Calculated properties

When S_i migration in zincite (ZnO) (path: the lowest for long-range travel within one plane, charge +2) is calculated with PBEsol (remark: a rival form or path lies close; not checked against measurements), the ΔVm (> 0 if the migration barrier rises under compression) is -5.8 Å3, the biaxial strain sensitivity of the activation energy for migration, (001) plane, tension positive is 86 meV/%, the (∂Em/∂ε)_min over orientations, uniaxial stress along [100], tension positive is 6 meV/% and the upper limit over orientations of the slope of hopping barrier versus tensile strain, uniaxial loading along [100] is 47 meV/%.
We ran transition-state theory on r2SCAN+rVV10 on a lone W adatom at a square-microfaceted A step on Cu(111) (remark: this method missed its lab check on barriers; the adatom is metastable, as it's lower once it enters or rearranges the surface; only a scale, as the barrier is under 3 kT) and found that its intralayer hop rate per path on the terrace, 25 °C is 5.8e+10 s⁻¹, its intralayer hop rate per path on the terrace, 100 °C is 1.1e+11 s⁻¹, its intralayer hop rate per path on the terrace, 250 °C is 2.1e+11 s⁻¹ and its intralayer hop rate per path on the terrace, 400 °C is 3.1e+11 s⁻¹.
We ran r2SCAN on vacancy-mediated migration of beryllium in MoN (Pnma, orthorhombic) (on the Mo site, paired with a V_Mo, axes b < c < a) (remark: this method missed its lab check; the perfect host can distort, which makes this less sure; a structure wasn't relaxed in its final electronic state) and found that its activation energy of diffusion at a fixed vacancy concentration is 1.90 eV.
We ran RPBE//rev-vdW-DF2 on adsorbed CH3CH(CH3)NH2 on Co/Si-terminated CoSi2(110) (remark: the same calculation in rev-vdW-DF2 missed its lab check on binding energies) and found that its harmonic-oscillator adsorption free energy at 10 Pa, 200 °C is 0.76 eV, its harmonic-oscillator adsorption free energy at 10 Pa, 300 °C is 1.01 eV and its harmonic-oscillator adsorption free energy at 10 Pa, 400 °C is 1.27 eV.
When the band of the rock of CH3 bonded to Al and Ru (the higher in wavenumber of 2 such; one mode per cell) at the reacting site after the step AlMe3 → AlMe2* + Me* on (2×2)-O/Ru(0001), 0.25 ML in hcp hollow sites (simulation cell of 1.0 nm²) is calculated with PBEsol (remark: such values missed their lab check in r2SCAN+rVV10; the product may have lower forms), the band position (harmonic approximation) is 604 cm^-1.
When the reaction Si-N + HCl → Si-Cl + H-N of one molecule with one Si-N bond in Si2N2O glass (one reaction site chosen for its low-lying saddle point, scissile bond 1.73 Å, target Si with a first shell of 1 O and 3 N, leaving N shared by 3 Si at 93° and 156° to the scissile bond) is calculated with PBE0-D3(BJ) on r2SCAN+rVV10 geometries (remark: not checked against measurements; a learned potential made the glass), the reactant complex energy with respect to the isolated molecule and the empty glass is 0.19 eV.
We ran RPBE on r2SCAN geometries on vacancy-mediated migration of cadmium in Al3Sc (Pm-3m, cubic) (substitutional on the Al site, paired with V_Al) (remark: not checked against measurements; activation energies built on it missed their lab check) and found that its 3D migration barrier is 0.94 eV and its maximum saddle-point energy of the dopant-moving jumps, with the lowest dopant–vacancy pair as zero is 0.71 eV.
We ran PBEsol on HSE06 geometries on the strontium–germanium complex (Sr_Zr–Ge_Zr) in m-ZrO2 (charge -1, spin 1/2, about C1 symmetry, nucleus: O with 3 Zr at 2.06 to 2.14 Å, 2.71 Å from the atom with the most spin) (remark: this charge is never the stable one) and found that its ¹⁷O isotropic hyperfine coupling constant is -3.40 MHz, its A_dip(¹⁷O) (A∥ = A_iso + 2A_dip) is -4.34 MHz, its oxygen-17 quadrupole coupling constant (QCC) is -0.37 MHz and its Voronoi spin population of the atom is 0.027 electrons.
When the lanthanum–carbon complex (La_Hf–C_O) in monoclinic HfO2 (4-fold Hf-coordinated O site, mean distance 2.20 Å, total magnetic moment 1 μB for q = 0 and 0 μB for q = -1) is calculated with HISS + one-dimensional multiphonon theory with HSE06 coupling (remark: such values missed their lab check badly, and real capture can be far faster), the direct NMP electron capture cross section, 300 K, charge state 0 is 4.9e-20 cm².
We ran HSE06 on the germanium–iron complex (Ge_Ga–Fe_Ga) in alpha-GaN (charge +1, spin 5/2, about Cs symmetry, nucleus: Fe with 4 N at 1.95 to 2.01 Å, part of the defect and with the most spin) and found that its Voronoi spin population of the atom is 4.139 electrons, its atomic s spin population ρs (PAW sphere) is 0.018 electrons, its integrated p spin density inside the atomic PAW sphere is 0.091 electrons and its Nd↑ − Nd↓ in the atom's PAW sphere is 3.937 electrons.
When diffusion of F along the W(110)–TiN(111) coincidence boundary, TiN being N-terminated (14:13 coincidence cell, rotation angle 0.8°, TiN strained by 0.8% and -2.2%) is calculated with r2SCAN (remark: this method missed its lab check; an idealized interface; metastable, as the host can rebuild around the defect), the E_seg relative to the most stable bulk W site (negative = bound) is -3.82 eV.
When thermal ABC-type ALD of Mo5Si3 (A = MoCl5, B = SiHCl3, C = H2) on Si-terminated Mo5Si3(110) (doses: 10 Pa for 2 s then 100 Pa for 10 s then 100 Pa for 10 s, with 5 s purges) is calculated with a mean-field microkinetic model on optB88-vdW//rev-vdW-DF2 (worse than guessing on published processes) (remark: this model missed its lab check; some by-products' volatility is assumed; saturation is unsure, as dense layers rebuild the surface; no growth of Mo5Si3; that may be false, as this functional puts deposition too far uphill), the net GPC (Mo, 300 °C) is 0.00 atoms/nm², the net GPC (Si, 300 °C) is 0.00 atoms/nm², the net GPC (Mo, 400 °C) is 0.00 atoms/nm² and the net GPC (Si, 400 °C) is 0.00 atoms/nm².